DFT results

1. m-HfO₂, defect pair of a H interstitial and Hf-site Y (Hᵢ–Y_{Hf}), charge 0, C1 symmetry, local vibrational mode: the 2nd highest of 2, a bend or wag of H across its bond to O: r2SCAN meta-GGA share of the mode's kinetic energy (on the defect's H) 0.86, share of the mode's kinetic energy (on an O 0.98 Å from the defect's H) 0.07
2. amorphous oxide with a metal composition of In:Ga:Zn = 10:1:1, O atom (of a hydroxyl; neighbours In at 2.29 Å (which has 6 O), In at 2.34 Å (6 O), In at 2.43 Å (6 O); H at 0.974 Å; 0.97 Å from the defect) at interstitial H (charge +1; as a hydroxyl; nearest metals In at 2.6 Å, In at 2.7 Å, In at 2.7 Å, Ga at 2.9 Å and In at 3.0 Å), 1 eV broadening, energy scale calibrated to ZnO's measured peak: LAK with a full core hole on r2SCAN geometries (remark: such values missed their lab check; a learned potential made the glass) onset of the O K-edge absorption (where the cross-section reaches 0.25 Mb) 533.37 eV, centroid of the O K-edge absorption (over 528 to 548 eV) 538.91 eV, peak energy of the O K-edge absorption (the only peak) 535.7 eV
3. F⁻ coordination to aqueous [SnF₄(H₂O)₂] forming [SnF₅(H₂O)]⁻ with loss of H₂O: r2SCAN-D4/SMD//B3LYP-D4 with no outer waters (remark: the same calculation in ωB97M-V/SMD missed its lab check; the method's mean absolute error on like measurements is 8.8 log units) log10 of the binding constant at 25 °C 21.8
4. rupture of the Si–N linkage of Si(OH)₃–NH₂ (a molecular model of silicon nitride) by HF and H₃O⁺ acting together in water, 3 further explicit waters, etchant at 1 mol/L, its parts already together, associative path: B3LYP-D4/C-PCM (remark: this method missed its lab check; ωB97M-V's Si-N barriers are far below those from measured etch rates) Gibbs energy rise at 25 °C (between the two points that set ωB97M-V's barrier) 20.6 kJ/mol
5. alpha-Mg, r2SCAN structure: LAK + Boltzmann transport with a constant mean free path (remark: not checked against measurements) transverse orbital magnetoresistance Δρ/ρ (averaged over three axes, with field times mean free path at 100 T nm) 3.1 %, transverse orbital magnetoresistance Δρ/ρ (averaged over three axes, with field times mean free path at 1000 T nm) 71 %, longitudinal orbital magnetoresistance Δρ/ρ (averaged over three axes, with field times mean free path at 100 T nm) 1.2 %, longitudinal orbital magnetoresistance Δρ/ρ (averaged over three axes, with field times mean free path at 1000 T nm) 27 %
6. aqueous [Ni(C5H7O2)(OH)(H2O)3], octahedral, triplet, ligand bound by 2 carbonyl O; ligand, in any protonation state: acetylacetonate: ωB97M-V/SMD//B3LYP-D4 with no outer waters Wiberg bond order from Ni to the ligand's carbonyl O 0.20, Wiberg bond order from Ni to hydroxide 0.24, lowest Wiberg bond order from Ni to water 0.12, highest Wiberg bond order from Ni to water 0.14
7. gas-phase electron-impact dissociative ionization HfI + e⁻ → I⁺ + Hf + 2e⁻: B2GP-PLYP-D3(BJ)//ωB97X-D3(BJ) (remark: not checked against measurements; includes a large, rough spin-orbit shift; spin-contaminated; an atom's spin-orbit lowering may be too small) thermochemical threshold energy at 0 K 13.83 eV
8. the gas-phase dissociation Sb(SiH3)2⁻ → Sb(SiH3)⁻ + SiH3: ωB97M-V//ωB97X-D3(BJ) (remark: not checked against measurements) dissociation energy at 0 K 2.78 eV